First-principles data

According to RPA@r2SCAN, cubic ScMoCr4 (F-43m) has a heat of formation of 0.0 eV/atom.
At the OFR2 level, hexagonal ZrC (P6/mmm) shows a heat of formation of -0.3 eV/atom. Experiment gives ZrC (Fm-3m) a formation enthalpy of -207.1 kJ/mol (298 K).
At the r2SCAN meta-GGA level, tetragonal Li2TlGaS4 (I-4) shows a heat of formation of -1.0 eV/atom.
According to HSE06+D3(BJ), monoclinic ordered VSe0.75S1.25 (Cm) (remark: doubtful) has a heat of formation of -1.0 eV/atom.
At the r2SCAN+D3(BJ) level, monoclinic ordered Ba0.25Sr0.75IBr (Pm) (remark: doubtful: it includes the strain energy of another functional's geometry) shows a heat of formation of -2.5 eV/atom.
At the SevenNet-0 (machine-learned potential) level, RbLiO (F-43m) shows a heat of formation of -0.9 eV/atom.
At the r2SCAN meta-GGA level, tetragonal AuRhIn2 (P4/mmm) shows a heat of formation of -0.3 eV/atom.
At the DFT (PBEsol) level, monoclinic ordered Hf0.5Zr0.5TaSi (Cm) shows a heat of formation of -0.7 eV/atom.